Computed values

crystal & symmetry & case & theory & remark & result \\
\hline
the gas-phase ion-pair formation e⁻ + SiMe2Cl → SiMe2⁺ + Cl⁻ + e⁻ & - & - & r2SCAN-D4//ωB97X-D3(BJ) & not checked against measurements & minimum energy thermochemically required for the reaction at 0 K 8.02 eV \\
Zr3Hg & Pm-3n & r2SCAN structure & r2SCAN with spin–orbit coupling & - & ballistic-limit conductance per cross-sectional area, current crossing the (001) plane 0.437 ×10¹⁵ S/m²; ballistic-limit conductance per cross-sectional area, current crossing the (110) plane 0.449 ×10¹⁵ S/m²; ballistic-limit conductance per cross-sectional area, current crossing the (111) plane 0.454 ×10¹⁵ S/m² \\
zincite (zinc oxide) & - & $\mathrm{Cu_{Zn}}$-$\mathrm{Li_{i}}$ pair, energetically preferred configuration in each charge state & DFT (r2SCAN) & not checked against measurements & minimum principal component of the elastic dipole tensor, charge state +1, Fermi level at the valence band maximum (positive for expansion) 3.6 eV; intermediate principal value of the force dipole tensor (elastic dipole, positive for dilation of the crystal) in the +1 charge state, E$_{F}$ at the valence band top 5.2 eV; largest principal value of the elastic dipole tensor in charge state +1 with the Fermi level at the VBM (positive for lattice expansion) 7.1 eV \\
gaseous TaCl4(OSiMe3) & - & name: tetrachloro(trimethylsiloxo)tantalum & ωB97X-D3(BJ) & - & Hirshfeld charge of the tantalum atom 0.69 e; min. signed Hirshfeld charge on one Cl atom -0.19 e; most positive Cl net atomic charge by Hirshfeld partitioning -0.15 e; Hirshfeld charge on the trimethylsiloxo ligand -0.01 e \\
clean NiAl(110) slab & - & surface Ni atom (bonded to 6 Al and 4 Ni, and to C of the adsorbate; level with the adsorbate-free surface's top heavy atom) beside intact adsorbed hexafluoroacetylacetone (enol), θ = 1.08 nm⁻² & r2SCAN+rVV10 & - & minimum Ni–Al bond length 2.45 Å; largest bonded Ni–Al distance 2.56 Å; shortest Ni–Ni bond 2.85 Å; maximum Ni–Ni bond length 2.99 Å; surface–adsorbate Ni–C bond length 2.01 Å \\
fluorinated β-Ga$_{2}$O$_{3}$ (010) surface with an F coverage of 11.6 nm⁻² & - & reaction Ga* + 3 F* + 2 Htfac(g) → Ga vacancy + GaF(tfac)2(g) + 2 HF(g) (tfac = trifluoroacetylacetonate) at a top Ga atom (originally bonded to 3 F and 2 O), A = 1.37 nm² per surface cell & RPBE//r2SCAN+rVV10 & r2SCAN+rVV10 missed its lab check on which materials etch; the surface is metastable, as it has a lower form & overall reaction energy per atom removed 1.84 eV \\
In-N bond breaking by HF$_{2}$⁻(aq) in InN modeled as an In(OH)$_{2}$(H$_{2}$O)-NHIn(OH)$_{2}$(H$_{2}$O) cluster & - & 3 extra explicit H2O, [etchant] = 1 M, incoming ligand coordinates to the metal first & r2SCAN-D4/SMD//B3LYP-D4 & this method missed its lab check; includes the metal's uptake of water; the metal may hold too few waters; forms with a further bridge, which can be much lower, were left out & ΔG of the product complex vs. separated reactants (25 °C) -56.7 kJ/mol \\
rutile-type TiO$_{2}$–SnO$_{2}$ superlattice with (001) interfaces & - & 7 and 1 cation planes in turn, stress-free, space group Pmna, the ideal rutile cell's axes a ≤ b & PBEsol on r2SCAN+rVV10 geometries & not checked against measurements & average Born effective charge of O along the a axis -2.95 e; mean Born effective charge Z*$_{bb}$ of O -2.95 e; mean Born effective charge Z*$_{cc}$ of O -3.53 e \\
CoSi (cobalt monosilicide) & No. 198 & unsupported (111) film with a thickness of 1.27 nm, made, 20-atomic-layer slab, asymmetrically terminated, top ending in Co and truncated 0.71 Å above the next Si layer & DFT (r2SCAN) & magnetic here, unlike the bulk, perhaps spuriously & optimized spacing between layers 1 and 2, counted from the top surface 0.479 Å; optimized spacing between layers 2 and 3, counted from the top surface 0.734 Å; optimized spacing between layers 3 and 4, counted from the top surface 0.936 Å \\
MoOCl$_{4}$ + CH$_{3}$OH → Mo(CH$_{3}$O)(OH)Cl$_{4}$ (addition, gas phase) & - & - & r2SCAN-D4//ωB97X-D3(BJ) & not checked against measurements & Δ$_{r}$H(298 K) -15.5 kJ/mol \\
Σ5 (310)[001] symmetric tilt grain boundary in bcc Ta & - & - & DFT (r2SCAN) & not checked against measurements; may depend on the cell's size & W$_{sep}$ (work of separation) 4.27 J/m² \\
a-SiO$_{2}$ with a surface OH coverage of 4.1 per nm² & - & reaction OH* + HCOOH → O2CH* + H2O, 1.45 nm² supercell, gas pressure 10 Pa & transition-state theory on ωB97M-V//r2SCAN+rVV10 & r2SCAN+rVV10 missed its lab check on sticking probabilities; a higher saddle may lie on the way; an unconfirmed saddle; one patch of a glass that a learned potential made; other bonds change too; the slab has a lower form; with estimated vibrations & Arrhenius activation energy at 250 °C, relative to the adsorbed state 0.88 eV; log10 of the rate constant from the adsorbed state in s⁻¹ at 250 °C 3.4; log10 of the reverse rate constant in s⁻¹ at 250 °C 7.1; log10 of the reaction probability per surface collision at 250 °C -6.6 \\
Si-Si bond cleavage in SiH(SiH$_{3}$)(OH)-SiH$_{3}$ (a cluster model of silicon) by H$_{3}$PO$_{4}$ in aqueous solution & - & 3 additional explicit waters, etchant concentration 1 mol/L, direct mechanism with no adduct formation, alternative to the lowest-energy path located & r2SCAN-D4/SMD//B3LYP-D4 & this method missed its lab check & Gibbs energy of activation at 25 °C taken as the largest increase from the reactants or any preceding minimum 106.6 kJ/mol \\
one He atom on free-standing monolayer 1H-WS2 with two S vacancies, one in each face and as close as they can be & - & at the transition state for permeation & r2SCAN+rVV10 & bonds of the sheet break open & absolute height relative to the sheet midplane 0.00 Å; in-plane offset d$_{∥}$ relative to the defect center 1.32 Å; atoms-in-molecules (Bader) charge of the helium atom -0.14 e; d$_{min}$(guest He–sheet W) 1.78 Å; pore expansion (mean in-plane displacement of the nearest atoms away from the guest) 0.32 Å; maximum atomic displacement Δr$_{max}$ within the membrane 0.38 Å \\
RuAl (ruthenium aluminide) & No. 221 & unsupported (110) film with a thickness of 1.05 nm, made, 5 atomic planes, ordered array of 7.9 Cl adatoms per nm² on the upper surface, at 300 K, current flow in the [001] direction, resolved by projecting onto atom-centered spheres & DFT (r2SCAN) & magnetic here, unlike the bulk, perhaps spuriously; functionals differ widely on its moments; the adsorbed atoms are so close that they probably repel and overlap & ballistic conductance projected onto the Cl adsorbate, normalized to the total 1.0 %; layer-resolved ballistic conductance fraction (layer 1 from the top, mixed Al–Ru plane) 16.9 %; layer-resolved ballistic conductance fraction (layer 2 from the top, mixed Al–Ru plane) 17.8 %; layer-resolved ballistic conductance fraction (layer 3 from the top, mixed Al–Ru plane) 20.2 %; layer-resolved ballistic conductance fraction (layer 4 from the top, mixed Al–Ru plane) 20.9 %; layer-resolved ballistic conductance fraction (layer 5 from the top, mixed Al–Ru plane) 23.1 % \\
polar orthorhombic (Pca21) ZrO2 with La on 6.25% of the cation sites and compensating vacancies on 1.56% of the O sites & - & (001) film at -3% biaxial strain, one quasi-random Zr30La2O63 cell, single domain, axis 1 the long one and 3 along the polarization as counted from fluorite & DFT (r2SCAN) & not checked against measurements; functionals disagree widely & piezoelectric modulus d$_{33}$,f of a laterally clamped film along the surface normal -0.63 pm/V \\
VSi$_{2}$ as a non-crystalline solid & - & melt-and-quench method & DFT (PBEsol) & not fully relaxed; a learned potential made the glass & N(E$_{F}$) 0.60 states/(eV atom); energy above the P6222 crystal 0.384 eV/atom \\
[FeCl$_{2}$(OH)(H$_{2}$O)]- in aqueous media & - & distorted tetrahedral, quintet & ωB97M-V/SMD//B3LYP-D4 with no outer waters & - & q$_{IAO}$(Fe) 1.29 e; average net charge per Cl ligand from IAO population analysis -0.80 e; sum of IAO atomic charges over the OH ligand -0.76 e; IAO charge on the water ligand 0.08 e; IAO charge on the most positive H 0.432 e; net spin population (α − β) on Fe 3.73 \\
one Rh atom on free-standing graphene with a divacancy & - & - & HSE06+rVV10 on r2SCAN+rVV10 geometries & not checked against measurements; leaving the opening costs more & activation energy for penetration of the sheet from the site where it lands 0.63 eV \\
m-hafnium oxide & - & $\mathrm{Ag_{i}}$ center, net magnetization 1 μB (q = 0), 0 μB (q = -1) & DD-r2SCAN & one charge is never the lowest (negative U); one vibration describes it poorly; such barriers missed their lab check, and real ones can be far lower & classical electron capture barrier at charge 0 from the configuration coordinate diagram 0.08 eV; activation barrier for capture of an electron at charge 0, Marcus model 0.00 eV \\
bare AlN(10$\bar{1}$0) following hydrogen adsorption, 4.3 × 10¹⁴ cm⁻² H added & - & removal of one surface atom as NH3(g), A = 0.93 nm² per surface cell & rev-vdW-DF2//r2SCAN+rVV10 & not checked against measurements; an upper bound & energy of removal at the most favourable site found, using surface ligands where any are needed 5.73 eV \\
indium atom replacing sulfur in a free-standing 2H-WS$_{2}$ monolayer & - & - & r2SCAN+rVV10 & not checked against measurements & E$_{form}$ of the neutral defect relative to elemental solid In and α-S 3.42 eV \\
La$_{2}$Zn$_{3}$Ge$_{6}$ & No. 63 & r2SCAN-optimized geometry with lattice parameters c < a < b & LAK + Boltzmann transport with a constant relaxation time & the same calculation in r2SCAN missed its lab check on Hall coefficients for a constant mean free path; so anisotropic that a polycrystal's value can lie far from the mean & ordinary R$_{H}$ at 295 K (H ∥ a, low-field limit, negative if electron-like) -15.9 ×10⁻¹⁰ m³/C; ordinary Hall effect (OHE) coefficient in a weak b-axis magnetic field at 295 K (negative for electrons) 13.7 ×10⁻¹⁰ m³/C; R$_{H}$ (ordinary, B → 0, B ∥ c, T = 295 K, negative if electron-like) -23.7 ×10⁻¹⁰ m³/C; orientation-averaged normal Hall coefficient at 295 K (low field, negative for n-type conduction) -8.66 ×10⁻¹⁰ m³/C \\
c-silicon & - & $\mathrm{Ir_{Si}}$ center, charge 0, spin 1/2, about C3v symmetry, nucleus: Si with 1 Ir at 2.34 Å and 3 Si at 2.35 Å, 2.34 Å from the atom with the most spin & hybrid DFT (HSE06) & the isotropic part lacks core polarization & eigenvalue of A(²⁹Si) closest to zero -44.2 MHz; ²⁹Si hyperfine parameter A$_{2}$ (principal values ordered by magnitude) -44.2 MHz; ²⁹Si principal hyperfine coupling constant of largest magnitude -110 MHz \\